{"formula": "single Fe adatom at a densely packed step edge of Ag(100)", "xc": "transition-state theory on PBEsol with r²SCAN+rVV10's prefactor", "remark": "the same calculation in r2SCAN+rVV10 missed its lab check on barriers; the adatom is metastable, as it's lower once it enters or rearranges the surface", "rate per path of hopping along the step's foot (25 °C) [s⁻¹]": 61000, "rate per path of hopping along the step's foot (100 °C) [s⁻¹]": 2.2e+06, "rate per path of hopping along the step's foot (250 °C) [s⁻¹]": 1.3e+08, "rate per path of hopping along the step's foot (400 °C) [s⁻¹]": 1.2e+09}